Simulation summary

According to PBE+D3(BJ), monoclinic ordered GaSe0.5S0.5 (space group #8) has a calculated minimum direct energy gap of 1.157 eV.

At the DFT-PBEsol level, an ultrathin sheet of ordered TiSe0.5S1.5 shows a calculated band gap of 0.42 eV.

At the DFT-HSE06 level, tetragonal BaSrBiCl(110) surface (space group #123) (d_slab = 9.9 Å) shows an IP of 3.46 eV.

According to PBE+D3(BJ), wurtzite tin carbide(11-20) surface (8.9-Å-thick slab passivated with hydrogen) has a calculated minimum direct energy gap of 2.345 eV.

At the vdW-DF-cx level, the (100) surface of BaSrSi4 (space group I-4m2) (4.5 Å film) (remark: doubtful) shows a workfunction of 1.93 eV.

At the DFT-r2SCAN level, marcasite-type osmium diphosphide(010) surface (d_slab = 8.8 Å) shows an IP of 5.39 eV.

At the PBE+D3(BJ) level, the neutral hydrogen interstitial in tetragonal ordered AlAs0.5Sb0.5 (space group #115) (cell size N_atoms = 32) shows a calculated largest energy gap near the Fermi level of 0.609 eV and a calculated energy gap between occupied and unoccupied states of 0.000 eV.

According to DFT-PBEsol, the (11-20) surface of wurtzite HgSe (space group P63mc) (4.3 Å film) has an E_vac − E_CBM of 4.03 eV.

At the PET-OMat-S (machine-learned potential) level, the (100) surface of ZrFePdSi2 (space group I-4m2) (7.7 Å film) shows a specific surface energy of 1.91 J m-2.

At the PBE+D3 level, monoclinic ordered Ge0.5Si0.5O2 (space group #7) shows a V/N of 14.5 Å³/atom.

According to DFT-PBEsol, orthorhombic Au3Ga3Sb2 (space group #25) (remark: doubtful: it includes the strain energy of another functional's geometry) has a ΔH_f of -0.04 eV atom⁻¹.

According to DFT-r2SCAN, a neutral tungsten vacancy in tetragonal ordered W0.5Mo0.5O3 (space group #99) (relative to the pure elements, supercell of 32 atoms) (remark: doubtful: the cell's symmetry or starting geometry may have kept it from a lower structure) has an E_f of 17.65 eV.